formula; case; method; remark; d_min(Co-C) to the leaving ligand in the reactant [Å]; longest Co-C(leaving ligand) distance in the reactant geometry [Å]; cumulative Wiberg-Mayer bond order of the leaving ligand to the remaining fragment; q_Bader(leaving ligand) in the reactant [e]; bond snapping energy (electronic, unrelaxed fragments) [kJ mol⁻¹]
gas-phase reaction Co(EtCp)2 → Co(EtCp) + EtCp; -; PBE0-D3(BJ); a ground state's spin is unsure; 2.072; 2.134; 1.22; -0.37; 384
gas-phase reaction Co(MeCp)(C4H6) → Co(C4H6) + MeCp; C4H6: butadiene; PBE0-D3(BJ); -; 2.030; 2.085; 1.22; -0.29; 444
gas-phase reaction CoCp(cod) → CoCp + cod; cod: 1,5-cyclooctadiene; PBE0-D3(BJ); -; 1.994; 2.004; 1.91; -0.32; 380
gas-phase reaction Co(MeCp)(chd) → Co(chd) + MeCp; chd: 1,3-cyclohexadiene; PBE0-D3(BJ); -; 2.029; 2.083; 1.20; -0.31; 462